DFT results

crystal; symmetry; theory; E(VB) − E(VB−1) [eV]
Na6Ge2Se7; C2/c; r2SCAN+rVV10; 0.00
Li2BaSnSe4; I-42m; r2SCAN+rVV10; 0.44
trigonal Cs3Ca2SnCl9; P-3m1, no. 164; r2SCAN+rVV10; 1.39
triclinic C9H6N2S; P-1, no. 2; r2SCAN+rVV10; 0.00
monoclinic RbLiRe2O8; C2/m, no. 12; r2SCAN; 0.03
tetragonal RbK2IF8; I-4m2, no. 119; r2SCAN; 0.74
tetragonal DyAg5F8; I-4, no. 82; r2SCAN; 0.31
monoclinic C16H20S2Si2; P21/c, no. 14; r2SCAN+rVV10; 0.00
tetragonal Nb4Co5Sb5; I-4, no. 82; r2SCAN; 0.01
trigonal Mg2CdSb2; P3m1, no. 156; r2SCAN+rVV10; 0.00
tetragonal FrRb2TaTe4; I-42m, no. 121; r2SCAN+rVV10; 0.09
K2Pb2O3; I213; r2SCAN; 1.43
cubic MgHfIrAl; F-43m, no. 216; r2SCAN; 0.00
monoclinic Ba2Cd(HPO4)2(H2PO4)2; P21/c, no. 14; r2SCAN; 0.00
tetragonal Ta2Ir2InSb; I-42d, no. 122; r2SCAN; 0.00
cubic K4SrU3O12; Im-3m, no. 229; r2SCAN; 0.00
monoclinic CsC6HO4Cl2·2H2O; P21/c, no. 14; r2SCAN+rVV10; 0.00
orthorhombic Fr4AuBr3; Cmmm, no. 65; r2SCAN+rVV10; 0.92
monoclinic Sr2Nb2O7; C2/m, no. 12; r2SCAN; 0.20
tetragonal K2BaNb2O7; I4/mmm, no. 139; r2SCAN; 0.00
C9H25NOPbSi2; P-1; r2SCAN+rVV10; 0.01
triclinic C24H23BrO3; P1, no. 1; r2SCAN+rVV10; 0.55
K10Be4O9; P-1; r2SCAN; 0.00
C14H13N3O3; Cc; r2SCAN+rVV10; 0.00